TiW2Re4 (I4mm) by SCAN+rVV10 → average volume per atom 14.9 A^3/atom